We ran DFT (r2SCAN) on Cd4S3Te(010) surface in Cm (10.6 Å film) and found that its surface energy is 0.31 J/m2.
When AlNaSe2(110) surface in I-42d (11.7 Å film) is calculated with PBEsol+D3 (remark: doubtful: it includes the strain energy of another functional's geometry), the surface energy is 0.65 J/m2.
We ran SCAN+rVV10 on SnHf8(101) surface in I4/mmm (7.8 Å film) (remark: doubtful: it includes the strain energy of another functional's geometry) and found that its surface energy is 2.20 J/m2.
When SnNiSb2(11-20) surface in P3m1 (6.1 Å film) is calculated with DFT (r2SCAN) (remark: doubtful: it includes the strain energy of another functional's geometry), the surface energy is 0.37 J/m2.
When CuHfSi2(100) surface in P4/nmm (5.5 Å film) is calculated with PET-OMAD-S (machine-learned potential), the surface energy is 2.11 J/m2.
When In4Rh5Mn(101) surface in P4/mmm (12.4 Å film) is calculated with DFT (PBEsol), the surface energy is 2.11 J/m2.
When the (10-10) surface of Ti2Ge in P-62m (6.0 Å film) is calculated with DFT (PBEsol), the surface energy is 2.40 J/m2.
We ran DFT (PBEsol) on the (100) surface of HgZn4S3Se2 in Imm2 (3.9 Å film) and found that its surface energy is 0.33 J/m2.
We ran DFT (PBEsol) on PdCoRh2Sc4(10-10) surface in R-3m (3.9 Å film) and found that its surface energy is 1.80 J/m2.
When RbCl2F(010) surface in Cm (9.2 Å film) is calculated with hybrid DFT (HSE06), the surface energy is 0.10 J/m2.
When CuPt3(10-10) surface in R-3m (6.3 Å film) is calculated with hybrid DFT (HSE06) (remark: doubtful: it includes the strain energy of another functional's geometry), the surface energy is 1.90 J/m2.
We ran hybrid DFT (HSE06) on ZrCu2Na2S4(001) surface in C2/m (6.5 Å film) and found that its surface energy is 0.30 J/m2.
We ran DFT (r2SCAN) on CuMg2Ca2(11-20) surface in R-3m (5.2 Å film) and found that its surface energy is 0.64 J/m2.
We ran DFT (r2SCAN) on the (010) surface of CdZn3S3Se in Cm (7.8 Å film) and found that its surface energy is 0.42 J/m2.
When Rh5ZrSc4(101) surface in P4/mmm (12.4 Å film) is calculated with MACE-MPA-0 (machine-learned potential), the surface energy is 1.87 J/m2.
We ran DFT (r2SCAN) on Al7Ag2(11-20) surface in P-31m (10.2 Å film) and found that its surface energy is 0.97 J/m2.
We ran hybrid DFT (HSE06) on GaCdNO(010) surface in Pca21 (13.8 Å film) and found that its surface energy is 0.88 J/m2.
When Sc4Te4Se(110) surface in C2/m (15.1 Å film) is calculated with SG4 (remark: doubtful: it includes the strain energy of another functional's geometry), the surface energy is 1.00 J/m2.
We ran HISS on Ni2PdPtFe2(110) surface in P4/mmm (5.6 Å film) (remark: doubtful: it includes the strain energy of another functional's geometry) and found that its surface energy is 1.59 J/m2.
We ran hybrid DFT (HSE06) on FeCuSr2O3S(100) surface in P4/nmm (7.7 Å film) (remark: doubtful: it includes the strain energy of another functional's geometry) and found that its surface energy is 0.82 J/m2.
When AlGaNAs(100) surface in Pmn21 (3.5 Å film) is calculated with hybrid DFT (HSE06) (remark: doubtful: it includes the strain energy of another functional's geometry), the surface energy is 0.55 J/m2.
When the (010) surface of Y2NiP in Amm2 (11.6 Å film) is calculated with DFT (PBEsol), the surface energy is 1.59 J/m2.
We ran PET-OMat-S (machine-learned potential) on ZnAu(001) surface in P213 (5.0 Å film) and found that its surface energy is 0.56 J/m2.
We ran DFT (PBEsol) on Zn2Ni3Mn(10-10) surface in P-3m1 (10.4 Å film) and found that its surface energy is 2.13 J/m2.